Q: What does LAK on r2SCAN geometries give for an O atom (neighbours Zn at 1.95 Å (which has 4 O), Zn at 1.95 Å (4 O), Zn at 2.03 Å (5 O), Zn at 2.29 Å (4 O); 3.33 Å from the defect) at an O vacancy holding one H (charge +1; as H on metal; the missing O was bonded to 1 In and 3 Zn; nearest metals Zn at 2.1 Å, Zn at 2.2 Å, Zn at 2.4 Å, In at 2.4 Å and Zn at 3.1 Å) in amorphous oxide of In and Zn in the atomic ratio 1:5 (remark: such values missed their lab check; a learned potential made the glass)?
A: The ¹⁷O quadrupolar coupling constant C_Q is -3.43 MHz and the η (EFG) is 0.66.